{"formula": "initially bare amorphous Al2O3, after replacing 2.7 O per nm² by 2 Br each", "case": "1.11 nm² cell", "xc": "r2SCAN+rVV10", "remark": "a rebuilt layer, which a real surface needn't reach; one patch of a glass that a learned potential made", "mean Bader charge before modification of surface Al bonded to 1 Br of the added atoms [e]": 2.58, "post-modification mean Bader charge of surface Al bound to 1 added Br [e]": 2.55, "initial mean bond distance to back-bonded O neighbours, intact bonds, for surface Al that takes up 1 added Br [Å]": 1.797, "mean d(Al–O) of intact back bonds, post-modification, surface Al with 1 added Br [Å]": 1.806}
{"formula": "amorphous In-Ga oxide (In:Ga = 1:2)", "case": "Ga atom (neighbours O at 1.81, 1.87, 1.92, 2.08 and 2.08 Å; nearest metal In at 3.06 Å; 2.73 Å from the defect) at interstitial H (charge +1; as a hydroxyl; nearest metals In at 2.5 Å, In at 2.5 Å, In at 2.7 Å, Ga at 2.7 Å and Ga at 2.7 Å)", "xc": "DFT (r2SCAN)", "remark": "such values missed their lab check; a learned potential made the glass", "nuclear quadrupole coupling constant C_Q of ⁷¹Ga [MHz]": 21.3, "EFG tensor asymmetry": 0.88}